DD-PBE0 on HSE06 geometries predicts that a defect pair of a B atom occupying a Mg lattice site and a Ti atom occupying a Mg lattice site in MgO (magnesium oxide) (charge 0, spin 3/2, about C1 symmetry, nucleus: O with 1 B at 1.51 Å, 4 Mg at 2.03 to 2.43 Å and 1 Ti at 2.26 Å, 2.26 Å from the atom with the most spin) (remark: a state with opposed spins is lower; the ground state is unsure) has a ¹⁷O isotropic hyperfine coupling constant of -20.6 MHz, a uniaxial hyperfine constant b of the oxygen-17 nucleus (A∥ = a + 2b) of -2.31 MHz, an electric quadrupole interaction constant eQV_zz/h of O-17 of -4.21 MHz and a site spin magnetisation (Voronoi-cell integration) of 0.093 electrons.
PBEsol on r2SCAN+rVV10 geometries gives a shorted capacitor of polar (Pca21) ZrO2 (001) between Ru(0001) electrodes (8 cation planes thick, hcp Ru strained to fit the film, abrupt single-domain model, polarization counted from cubic fluorite) (remark: not checked against measurements; the electrode is strained by up to 5.5%) an internal electric field along the film normal (positive along the polarization) of 2.5 MV/cm.
r2SCAN on HSE06 geometries predicts that a defect pair of a native O interstitial and a native O interstitial in orthorhombic HfO$_{2}$ (hafnia) in #29 (charge +1, spin 1/2, about C1 symmetry, nucleus: O with 3 Hf at 2.07 to 2.16 Å, 2.63 Å from the atom with the most spin) (remark: this charge is never the stable one; the electron may be partly the host's own) has an electric quadrupole interaction constant eQV_zz/h of O-17 of 2.05 MHz and a site spin magnetisation (Voronoi-cell integration) of 0.019 electrons.
one-shot HSE06 on r2SCAN+rVV10 orbitals and geometries predicts that a free-standing wurtzite (P6_3mc) ZnO(10-10) slab with 6 cation layers (bare 2×1 slab cell with 2 N on O sites and 1 vacant O site per 34 Å² cell, dopants in the outermost cation layer) (remark: not checked against measurements; the k-mesh can miss a band edge) has an ionisation energy at the face closer to the dopants of 5.98 eV, an ionisation potential of the surface furthest from the dopants of 6.55 eV, a χ (dopant-side surface) of 4.05 eV, an electron affinity of the far surface of 4.62 eV and a calculated VBM–CBM gap (counting any surface states) of 1.93 eV.
transition-state theory on rev-vdW-DF2//r2SCAN+rVV10 gives the reaction O-H* + TiCl4 → O-TiCl3* + HCl (first ligand exchange) on OH/H-terminated Si$_{0.5}$Ge$_{0.5}$(100), OH on the dimer Si and H on the dimer Ge, alternating sides along the row (in-plane supercell area 1.22 nm²) (remark: r2SCAN+rVV10 missed its lab check on barriers; one random arrangement of the alloy) a log rate (base 10, s⁻¹ per free site) with the gas at 1 Torr as the initial state, at 200 °C of 4.3, a log rate (base 10, s⁻¹ per free site) with the gas at 1 Torr as the initial state, at 300 °C of 3.7, a log rate (base 10, s⁻¹ per free site) with the gas at 1 Torr as the initial state, at 400 °C of 3.4, a log10 k (s⁻¹) for barrier crossing from the adsorbed state, 100 °C of 8.2, a log10 k (s⁻¹) for barrier crossing from the adsorbed state, 200 °C of 9.2 and a log10 k (s⁻¹) for barrier crossing from the adsorbed state, 300 °C of 9.9.
r2SCAN+rVV10 predicts that a surface Al atom (bonded to F and 3 O, and to C of the adsorbate; 1.4 Å below the adsorbate-free surface's top heavy atom) beside intact adsorbed GaEt3 on amorphous Al$_{2}$O$_{3}$ with 7.2 F atoms/nm² (0.90 nm⁻² coverage) (remark: one small patch, and a learned potential made the glass; the surface is metastable, as it has a lower form; a bond of the surface opens) has an interatomic distance between bonded Al and F atoms of 1.80 angstrom, a smallest bond length d(Al–O) of 1.89 angstrom, a distance from Al to its farthest bonded O neighbor of 1.94 angstrom and a surface–adsorbate Al–C bond length of 2.07 angstrom.
optB86b-vdW on r2SCAN geometries gives dissolved Cd in TiSi2 in Cmcm (rich limits set by the pure elements or spontaneous vacancies, ignoring other compounds) (remark: the same calculation in r2SCAN missed its lab check) an activation energy for Si-vacancy-mediated diffusion at equilibrium under Ti-rich conditions, referenced to the most stable site of 0.65 eV and a Q (V_Si mechanism, equilibrium, Si-rich, from the most stable site) of 1.49 eV.
ωB97M-V/C-PCM//B3LYP-D4 gives the cleavage by HF with HCl of the Si–O bond of Si(NH$_{2}$)$_{2}$(OH)–OSiH$_{3}$, a silicon oxynitride cluster, in aqueous medium (3 additional explicit water molecules, 1 M preassociated etchant, associative pathway) (remark: this method missed its lab check; probably overstates the barrier, as another protonated group would leave first; another path, with a much lower barrier, may be taken instead) an effective activation Gibbs energy at 25 °C (maximum rise above the lowest preceding minimum, reactants included) of 33.5 kJ mol⁻¹ and a log10 of the pseudo-first-order Eyring rate constant per bond in s⁻¹ at 25 °C and 1 mol/L preassociated etchant of 6.9.